Compound, Symmetry, Functional, Remark, Enthalpy of formation [eV atom⁻¹], lab value
Y₂Rh₃Cu, "R3̄m, rhombohedral", TM, doubtful: it includes the strain energy of another functional's geometry, -0.59, -
MgCdZr6, Cmmm, hybrid DFT (HSE06), doubtful: it includes the strain energy of another functional's geometry, 0.02, -
CdSnS₂, "P6₃mc, hexagonal", PET-MAD-S 1.6 (machine-learned potential), -, -0.54, -
Sc₃Cu₃Se₄S₂, "Cm, monoclinic", DFT-PBEsol, -, -1.19, -
HfTaTeSSe₂, "C2/m, monoclinic", HSE06+D3(BJ), doubtful: it includes the strain energy of another functional's geometry, -1.10, -
MoWSe6, Amm2, MACE-MPA-0 (machine-learned potential), doubtful: it includes the strain energy of another functional's geometry, 0.05, -
Au₅Ag₂Cu, "I4/mmm, tetragonal", BEEF-vdW, doubtful: it includes the strain energy of another functional's geometry, -0.01, -
AuIn2, Fm-3m, DFT-PBEsol, -, -0.25, formation enthalpy = -18 kcal/mol (298.15 K)
Zr₂B, "R3m, rhombohedral", PET-OMAD-S (machine-learned potential), -, -0.52, -
K₂Rb₃AuO₂Te, "Pmm2, orthorhombic", MACE-MPA-0 (machine-learned potential), -, -1.10, -
Pb₅SnS₄Se₂, "P3̄m1, trigonal", PET-OMat-S (machine-learned potential), -, -0.53, -
MnFe₃Co₂, "Cmmm, orthorhombic", vdW-DF-cx, doubtful: it includes the strain energy of another functional's geometry, 0.02, -
Sn3Ge4Se2Te5, Cm, mBEEF, doubtful: it includes the strain energy of another functional's geometry, -0.11, -
Ag₄Cu₃, "I4mm, tetragonal", DFT-PBEsol, -, 0.07, -
TiAl2, P63/mmc, PET-OMAD-S (machine-learned potential), -, -0.34, -
Sn₂Ge₂RuP₄, "P1, triclinic", DFT-PBEsol, -, -0.18, -